When ordered Hf₀.₅Zr₀.₅AuGa [P6̄m2] is calculated with r2SCAN, the crystallographic density Dx is 12.14 g/cm³, the ΔE vs. competing phases is -7 meV atom⁻¹, the cohesive energy Ec is 4.73 eV atom⁻¹ and the total density of states (TDOS) at EF is 0.29 per eV per atom.
We ran r2SCAN on Ta3Fe3AlSi5 [Immm] and found that its crystallographic density Dx is 9.25 g/cm³, its ΔE vs. competing phases is 9 meV atom⁻¹, its cohesive energy Ec is 5.84 eV atom⁻¹ and its total density of states (TDOS) at EF is 0.45 per eV per atom.
We ran r2SCAN on Ruddlesden-Popper La₂CoO₄ [I4/mmm] and found that its crystallographic density Dx is 7.00 g/cm³ and its cohesive energy Ec is 6.36 eV atom⁻¹.
We ran r2SCAN+rVV10 on Bi4Sb2Se9 [P-3m1] and found that its crystallographic density Dx is 6.98 g/cm³, its ΔE vs. competing phases is 8 meV atom⁻¹ and its cohesive energy Ec is 3.05 eV atom⁻¹.
When Ce2Ni4AlSi3 [P-4m2] is calculated with r2SCAN, the crystallographic density Dx is 6.72 g/cm³, the ΔE vs. competing phases is -8 meV atom⁻¹, the cohesive energy Ec is 5.19 eV atom⁻¹ and the total density of states (TDOS) at EF is 0.75 per eV per atom.
When Ti₃Zn₂Ga [Cmmm] (without spin polarization) is calculated with r2SCAN, the crystallographic density Dx is 6.24 g/cm³, the cohesive energy Ec is 3.64 eV atom⁻¹ and the total density of states (TDOS) at EF is 0.913 per eV per atom.
When CoAs2O6 [P-31m] is calculated with r2SCAN+U, the crystallographic density Dx is 5.66 g/cm³ and the ΔE vs. competing phases is -58 meV atom⁻¹.
We ran r2SCAN on Sb₄Te₂Se [R3̄m] and found that its crystallographic density Dx is 6.02 g/cm³, its ΔE vs. competing phases is 2 meV atom⁻¹, its cohesive energy Ec is 2.60 eV atom⁻¹ and its total density of states (TDOS) at EF is 0.04 per eV per atom.
We ran r2SCAN on Fe6Ga2N [P4/mmm] and found that its crystallographic density Dx is 7.80 g/cm³, its ΔE vs. competing phases is 99 meV atom⁻¹, its cohesive energy Ec is 4.38 eV atom⁻¹ and its total density of states (TDOS) at EF is 0.33 per eV per atom.
When MgSi [P2₁/m] is calculated with r2SCAN, the crystallographic density Dx is 2.30 g/cm³, the ΔE vs. competing phases is 120 meV atom⁻¹, the cohesive energy Ec is 3.22 eV atom⁻¹ and the total density of states (TDOS) at EF is 0.21 per eV per atom.
When ReRu3 [P63/mmc] is calculated with r2SCAN, the crystallographic density Dx is 14.77 g/cm³, the ΔE vs. competing phases is -29 meV atom⁻¹, the cohesive energy Ec is 6.70 eV atom⁻¹ and the total density of states (TDOS) at EF is 0.64 per eV per atom.
When Ni2TaGa [Fm-3m] is calculated with r2SCAN, the crystallographic density Dx is 11.77 g/cm³, the ΔE vs. competing phases is 37 meV atom⁻¹, the cohesive energy Ec is 5.39 eV atom⁻¹ and the total density of states (TDOS) at EF is 0.48 per eV per atom.
We ran r2SCAN on Fe₃Ni₄Ga [P4/mmm] and found that its crystallographic density Dx is 8.58 g/cm³, its ΔE vs. competing phases is 25 meV atom⁻¹, its cohesive energy Ec is 4.59 eV atom⁻¹ and its total density of states (TDOS) at EF is 0.53 per eV per atom.
We ran r2SCAN+rVV10 on NaSbI4 [P2/c] and found that its crystallographic density Dx is 4.62 g/cm³, its ΔE vs. competing phases is 1 meV atom⁻¹ and its cohesive energy Ec is 2.36 eV atom⁻¹.
When BaZnOTe [P6₃mc] is calculated with r2SCAN, the crystallographic density Dx is 5.55 g/cm³, the ΔE vs. competing phases is 36 meV atom⁻¹ and the cohesive energy Ec is 4.00 eV atom⁻¹.
We ran PBEsol on YMgNi₂Si₂ [P3̄m1] and found that its crystallographic density Dx is 5.18 g/cm³ and its total density of states (TDOS) at EF is 0.52 per eV per atom.
We ran r2SCAN on NbMo [Pm3̄m] (without spin polarization) and found that its crystallographic density Dx is 9.40 g/cm³, its cohesive energy Ec is 6.16 eV atom⁻¹ and its total density of states (TDOS) at EF is 0.557 per eV per atom.
When Y₄Si₃ [I4̄3d] is calculated with revTPSS, the crystallographic density Dx is 4.38 g/cm³ and the total density of states (TDOS) at EF is 0.11 per eV per atom.
When Cu₂MgSiSe₄ [I4̄2m] is calculated with r2SCAN+rVV10, the crystallographic density Dx is 4.75 g/cm³, the ΔE vs. competing phases is 22 meV atom⁻¹ and the cohesive energy Ec is 3.84 eV atom⁻¹. Experiment gives Cu2MgSiSe4 (orthorhombic, Pmn21) a density of 4.676 g/cm³ (single crystal, calculated from X-ray cell).
We ran r2SCAN on MnNi₂ [I4₁/amd] and found that its crystallographic density Dx is 8.29 g/cm³, its ΔE vs. competing phases is 40 meV atom⁻¹, its cohesive energy Ec is 4.37 eV atom⁻¹ and its total density of states (TDOS) at EF is 0.51 per eV per atom.
When ordered Hf₀.₅Zr₀.₅O₂ [P2₁] is calculated with r2SCAN+rVV10, the crystallographic density Dx is 8.27 g/cm³, the ΔE vs. competing phases is 13 meV atom⁻¹ and the cohesive energy Ec is 7.83 eV atom⁻¹.
When Na₅BiO₅ [C2/m] is calculated with r2SCAN, the crystallographic density Dx is 4.46 g/cm³, the ΔE vs. competing phases is -24 meV atom⁻¹ and the cohesive energy Ec is 3.50 eV atom⁻¹.
We ran r2SCAN on ZrSiPo [P4/nmm] and found that its crystallographic density Dx is 7.33 g/cm³, its ΔE vs. competing phases is 1 meV atom⁻¹, its cohesive energy Ec is 4.89 eV atom⁻¹ and its total density of states (TDOS) at EF is 0.26 per eV per atom.
We ran r2SCAN+rVV10 on La₂Ni₃ [Cmce] and found that its crystallographic density Dx is 8.09 g/cm³, its ΔE vs. competing phases is -1 meV atom⁻¹, its cohesive energy Ec is 4.90 eV atom⁻¹ and its total density of states (TDOS) at EF is 0.83 per eV per atom.
We ran r2SCAN on NiPd₃Si₄ [P2₁/m] and found that its crystallographic density Dx is 7.22 g/cm³, its ΔE vs. competing phases is 37 meV atom⁻¹, its cohesive energy Ec is 4.93 eV atom⁻¹ and its total density of states (TDOS) at EF is 0.26 per eV per atom.
When AgBiOS [P4/nmm] is calculated with r2SCAN+rVV10, the crystallographic density Dx is 8.63 g/cm³, the ΔE vs. competing phases is 8 meV atom⁻¹ and the cohesive energy Ec is 3.66 eV atom⁻¹.
When YMn₄Si₂ [Cmmm] is calculated with r2SCAN, the crystallographic density Dx is 5.56 g/cm³, the ΔE vs. competing phases is 52 meV atom⁻¹, the cohesive energy Ec is 4.20 eV atom⁻¹ and the total density of states (TDOS) at EF is 0.33 per eV per atom.
When ZnGaSnBi₃ [Imm2] is calculated with r2SCAN+rVV10, the crystallographic density Dx is 7.31 g/cm³, the ΔE vs. competing phases is 76 meV atom⁻¹, the cohesive energy Ec is 2.56 eV atom⁻¹ and the total density of states (TDOS) at EF is 0.09 per eV per atom.
We ran r2SCAN+U+rVV10 on Hf₂WO₆ [C2/m] and found that its crystallographic density Dx is 9.88 g/cm³ and its ΔE vs. competing phases is 195 meV atom⁻¹.
We ran r2SCAN+U on ordered Ba₀.₅Sr₃.₅MnTi₃O₁₂ [Amm2] and found that its crystallographic density Dx is 5.38 g/cm³ and its ΔE vs. competing phases is 15 meV atom⁻¹.
We ran r2SCAN+D4 on YCI [C2/m] and found that its crystallographic density Dx is 5.07 g/cm³, its ΔE vs. competing phases is -13 meV atom⁻¹ and its total density of states (TDOS) at EF is 0.34 per eV per atom.
When Ra8ZrTi7O24 [I4mm] is calculated with r2SCAN, the crystallographic density Dx is 7.76 g/cm³, the ΔE vs. competing phases is 8 meV atom⁻¹ and the cohesive energy Ec is 6.27 eV atom⁻¹.